First-principles data

Q: What does SOGGA give for HgPbSTe in No. 25 (in the unit cell of CdHgSTe) (remark: without LO-TO splitting)?
A: The highest-frequency Γ mode without LO–TO splitting is 303 cm⁻¹.

Task: estimate the PET-OMat-S (machine-learned potential) result for Ga4SiGeTe2 in No. 82.
Answer: E_f -0.2 eV/atom

Task: estimate the DFT-PBEsol result for Zn2CdMgS4 in No. 160.
Answer: electron effective mass 0.18 m₀

Task: estimate the SOGGA result for W2VNb in No. 216.
Answer: volume 15 Å³ per atom

Q: What does DFT-r2SCAN give for MoNiAl in Imma?
A: The electron-phonon coupling constant λ is 0.345 and the electron mean free path λ (300 K) is 5.357 nm.

Task: estimate the LDA+U result for NaFeO6Br in P312 (remark: without LO-TO splitting).
Answer: highest-frequency Γ mode without LO–TO splitting 733 cm⁻¹

Q: What does GW (G₀W₀@r2SCAN) give for SrC2N2Se2 in C2/c (on the lattice of CaC2N2Se2)?
A: The calculated E_gap is 5.4 eV.

Task: estimate the rev-vdW-DF2 result for Sr2AlGa3S4Se4 in Pm (remark: doubtful: it includes the strain energy of another functional's geometry).
Answer: E_f -1.2 eV/atom

Task: estimate the SevenNet-0 (machine-learned potential) result for PbSr3S4 in No. 123.
Answer: polycrystalline shear modulus in the Voigt-Reuss-Hill approximation 24.98 GPa, Hill-averaged Young's modulus 64.12 GPa, elastic stiffness c11 82.72 GPa, elastic stiffness c12 43.16 GPa, elastic stiffness c13 23.21 GPa and elastic stiffness c33 99.73 GPa

Q: What does DFT-r2SCAN give for LaIrGe3 in I4mm?
A: The lowest optical phonon frequency at Γ (imaginary shown as negative) is 92.89 cm⁻¹.

Q: What does optB88-vdW give for Hf2SSeTe2 in No. 156 (remark: without LO-TO splitting)?
A: The highest-frequency Γ mode without LO–TO splitting is 274 cm⁻¹.

Q: What does DFT-PBEsol give for Ni2PdPtSi2 in No. 99 (ε_[001] = -1.6%, uniaxial)?
A: The room-temperature resistivity is 11 micro-ohm cm.

Q: What does PET-MAD-S 1.6 (machine-learned potential) give for aluminum arsenate in No. 216?
A: The polycrystalline shear modulus in the Voigt-Reuss-Hill approximation is 34.15 GPa, the Hill-averaged Young's modulus is 93.20 GPa, the elastic stiffness c11 is 138.2 GPa, the elastic stiffness c12 is 102.9 GPa, the elastic stiffness c44 is 53.02 GPa and the isotropic Poisson ratio (VRH) is 0.364.

Q: What does DFT-r2SCAN give for Ni2Zr2Si in No. 71?
A: The volume is 15 Å³ per atom.

Task: estimate the DFT-PBEsol result for half-Heusler RhHfAs in No. 216.
Answer: electron effective mass 0.18 m₀

Q: What does PET-OMat-S (machine-learned potential) give for weberite-type La3TaO7 in Cmcm (+1% uniaxial strain along [100])?
A: The strain-induced change in total energy is 0.809 meV atom⁻¹ and the applied uniaxial stress (σ > 0 for tension) is 1.708 GPa.